Simulation summary

non-SCC DFTB (tight binding) run on high quartz (SiO2) finished: E − E(P6422) = 0.00 meV per atom